DFT results

Q: What does B3LYP-D4/C-PCM with no outer waters give for aqueous [WF5(OH)]⁻ (octahedral, doublet)?
A: The smallest bond length between W and F is 1.889 Å, the longest bonded W–F distance is 1.978 Å and the W–O(hydroxo) bond length is 1.923 Å.